First-principles data

tetragonal Ni1 Si1 Sr1 (P4/nmm), -1% biaxial strain in the (001) plane
functional: CHGNet 0.3.0 (machine-learned potential)
remark: doubtful: it relaxed to a cell whose proportions differ from the given one's by over 8%
cell volume per atom: 23.2 Å^3/atom

SrCaSc4O8 (F-43m), +0.75% biaxial strain in the (110) plane
functional: PET-OMat-S (machine-learned potential)
cell volume per atom: 14.2 Å^3/atom

trigonal Mn1 Pb2 Sc3 (P3̄m1)
functional: MACE-MPA-0 (machine-learned potential)
cell volume per atom: 22.4 Å^3/atom

orthorhombic In1 Pt2 Zn1 (Pmm2), +1% biaxial strain in the (010) plane
functional: GGA-PBEsol
cell volume per atom: 15.9 Å^3/atom